Calculations on Pd₅Pt₄Al₄ (I4/m, tetragonal) with r2SCAN yield an elastic constant (C16) of 4.3 GPa.
Calculations on Ti₄C₂AsS (P6̄m2, hexagonal) with r2SCAN yield an elastic constant (C11) of 316 GPa, an elastic constant (C12) of 109 GPa, an elastic constant (C13) of 118 GPa, an elastic constant (C33) of 347 GPa and an elastic constant (C44) of 163 GPa.
Calculations on YMgNi (C2/m) with r2SCAN yield an elastic constant (C46) of -3.1 GPa.
Calculations on Ca2RhZn (Amm2) with r2SCAN yield an elastic constant (C44) of 26.3 GPa, an elastic constant (C55) of 23.9 GPa and an elastic constant (C66) of 28.4 GPa.
Calculations on Ba₃(BO₃)(PO₄) (P6₃mc, hexagonal) with r2SCAN yield an elastic constant (C11) of 107 GPa, an elastic constant (C12) of 64.5 GPa, an elastic constant (C13) of 38.0 GPa, an elastic constant (C33) of 129 GPa and an elastic constant (C44) of 29.3 GPa.
With r2SCAN, we obtain for Ca₄SbPO (I4mm, tetragonal) an elastic constant (C11) of 119 GPa, an elastic constant (C12) of 29.7 GPa, an elastic constant (C13) of 27.5 GPa, an elastic constant (C33) of 95.7 GPa, an elastic constant (C44) of 37.0 GPa and an elastic constant (C66) of 43.6 GPa.
With r2SCAN, we obtain for La8CuAu2 (C2/m) an elastic constant (C11) of 59.7 GPa, an elastic constant (C12) of 23.3 GPa, an elastic constant (C13) of 26.0 GPa, an elastic constant (C22) of 53.9 GPa, an elastic constant (C23) of 31.2 GPa and an elastic constant (C33) of 51.8 GPa.
Calculations on Sr₄BiO₆ (R3̄c, rhombohedral) with r2SCAN yield an elastic constant (C11) of 114 GPa, an elastic constant (C12) of 62.1 GPa, an elastic constant (C13) of 50.0 GPa, an elastic constant (C33) of 203 GPa, an elastic constant (C44) of 46.0 GPa and an elastic constant (C14) of 8.8 GPa.
With r2SCAN, we obtain for KBa2P5O15 (Pc) an elastic constant (C11) of 72.5 GPa, an elastic constant (C12) of 25.8 GPa, an elastic constant (C13) of 34.8 GPa, an elastic constant (C22) of 65.4 GPa, an elastic constant (C23) of 31.6 GPa and an elastic constant (C33) of 58.4 GPa.
Calculations on NaYCoWO₆ (P2₁, monoclinic) with r2SCAN+U yield an elastic constant (C46) of -0.4 GPa.
Calculations on Ca₂Mg₃Ag₂ (C2/m, monoclinic) with r2SCAN yield an elastic constant (C11) of 56.9 GPa, an elastic constant (C12) of 32.5 GPa, an elastic constant (C13) of 22.3 GPa, an elastic constant (C22) of 63.5 GPa, an elastic constant (C23) of 36.2 GPa and an elastic constant (C33) of 68.4 GPa.
Calculations on RhIrPt₂ (P4mm, tetragonal) with r2SCAN yield an elastic constant (C11) of 487 GPa, an elastic constant (C12) of 185 GPa, an elastic constant (C13) of 226 GPa, an elastic constant (C33) of 417 GPa, an elastic constant (C44) of 125 GPa and an elastic constant (C66) of 114 GPa.
With r2SCAN, we obtain for CuAl₂(P₂O₇)₂ (P2₁/c, monoclinic) an elastic constant (C44) of 57.9 GPa, an elastic constant (C55) of 63.6 GPa, an elastic constant (C66) of 63.6 GPa, an elastic constant (C15) of -28.8 GPa, an elastic constant (C25) of -6.5 GPa and an elastic constant (C35) of -8.2 GPa.
With r2SCAN, we obtain for LaMg₉Al₃ (C2/m, monoclinic) an elastic constant (C44) of 45.1 GPa, an elastic constant (C55) of 31.0 GPa, an elastic constant (C66) of 33.1 GPa, an elastic constant (C15) of 0.1 GPa, an elastic constant (C25) of -2.1 GPa and an elastic constant (C35) of 0.3 GPa.
With r2SCAN+U, we obtain for ordered Sr₁.₅Ca₀.₅NiWO₆ (P1, triclinic) an elastic constant (C24) of 1.5 GPa, an elastic constant (C25) of -0.4 GPa, an elastic constant (C26) of 6.0 GPa, an elastic constant (C34) of -1.7 GPa, an elastic constant (C35) of 1.0 GPa and an elastic constant (C36) of 5.5 GPa.
Calculations on Cs₂Ti₅O₁₁ (cesium pentatitanate) (C2/m, monoclinic) with r2SCAN yield an elastic constant (C11) of 42.3 GPa, an elastic constant (C12) of 30.6 GPa, an elastic constant (C13) of 43.4 GPa, an elastic constant (C22) of 184 GPa, an elastic constant (C23) of 44.5 GPa and an elastic constant (C33) of 109 GPa.